| formula | space group | system | theory | half the trace of the surface stress tensor (tensile positive) [N/m] |
|---|---|---|---|---|
| NiAuIn2 | P-3m1 | (0001) facet, terminated by half a layer of Au, with In beneath | r²SCAN | 0.1 |